Calculated properties

EuCuSnGe24Si32P5 (space group P1) was studied in r2SCAN, where its density ρ equals 3.82 g cm⁻³, its ΔE vs. competing phases equals 103 meV per atom and its cohesive energy of the solid equals 4.18 eV per atom.

Within r²SCAN+rVV10, MgSiTe3 (space group P-1) is found to have a density ρ of 4.99 g cm⁻³, a ΔE vs. competing phases of 100 meV per atom, a cohesive energy of the solid of 3.20 eV per atom and a DOS at E_F of 0.60 per eV per atom.

InAl2N3 (space group P6_1) was studied in r2SCAN, where its density ρ equals 4.91 g cm⁻³, its ΔE vs. competing phases equals 39 meV per atom and its cohesive energy of the solid equals 5.08 eV per atom.

Within r²SCAN+U, NaLi2Ni2O4 (space group C2/m) is found to have a density ρ of 3.88 g cm⁻³ and a ΔE vs. competing phases of 83 meV per atom.

Within r2SCAN, BaNbF6 (space group R-3) is found to have a density ρ of 4.85 g cm⁻³, a ΔE vs. competing phases of 42 meV per atom and a cohesive energy of the solid of 5.38 eV per atom.

Within r2SCAN, LaNb3O9 (space group Pna2_1) is found to have a density ρ of 5.88 g cm⁻³, a ΔE vs. competing phases of -1 meV per atom and a cohesive energy of the solid of 6.89 eV per atom.

Within r2SCAN, Ce2Hf5N9 (space group C2/m) is found to have a density ρ of 10.55 g cm⁻³, a ΔE vs. competing phases of -7 meV per atom, a cohesive energy of the solid of 7.07 eV per atom and a DOS at E_F of 0.23 per eV per atom.

Within PBEsol, Sc2AlC MAX phase is found to have a density ρ of 3.11 g cm⁻³, a ΔE vs. competing phases of 127 meV per atom and a DOS at E_F of 0.55 per eV per atom.